AuLiP2 (space group Cc) / MACE-MPA-0 (machine-learned potential) / bulk modulus K: 51 GPa
Ga2TeSSe (space group Cc) / hybrid DFT (HSE06) / calculated band gap: 2.52 eV
LiNbO3-type MgTiO3 (space group R3c) / MS-B86bl (remark: doubtful) / electron effective mass: 1.84 m_0
CoIrPt2Cu2 (space group C2/m), 1 + 1 superlattice / DFT (PBEsol) / mean separation ⟨d⟩ between cobalt and its 12 closest neighbors: 2.634 Å / mean separation ⟨d⟩ between iridium and its 12 closest neighbors: 2.638 Å
Sr2La2LiCuS2Te4 (space group Amm2), 1 + 1 superlattice / DFT (r2SCAN) / volume: 29.1 Å³ per atom
ScZrLaSi (space group C2/m), 2:2 superlattice / DFT (PBEsol) / density of states within about 0.4 eV of the Fermi energy: 1.254 states/eV per atom
2H-GaAgO2 (space group P6_3/mmc) / OFR2 / formation energy: -1.34 eV per atom
CuAg (space group R-3m) / DFT (r2SCAN) / density of states within about 0.4 eV of the Fermi energy: 0.273 states/eV per atom